RPBE on rescaled rev-vdW-DF2 geometries run on interstitial hydrogen beneath the stepped Rh(211) surface, 1.4 H atoms/nm², most stable site 2.15 to 4.3 Å deep (remark: the same calculation in rev-vdW-DF2 missed its lab check on pure metals) finished: energy relative to H on the surface = 0.85 eV
rev-vdW-DF2 run on interstitial hydrogen impurity just beneath the (100) face of copper, the most weakly bound atom of an adsorbed layer of 15.4 H atoms/nm² (9 per cell), with the others left on the surface, most stable site 2.15 to 4.3 Å deep (remark: this method missed its lab check on pure metals; metastable, as a structure with another adatom moved lies lower) finished: energy relative to H on the surface = 0.30 eV
rev-vdW-DF2 run on interstitial hydrogen impurity just beneath the (10-11) face of ruthenium, the most weakly bound atom of an adsorbed layer of 15.1 H atoms/nm² (10 per cell), with the others left on the surface, most stable site 2.15 to 4.3 Å deep (remark: this method missed its lab check on pure metals) finished: energy relative to H on the surface = 0.78 eV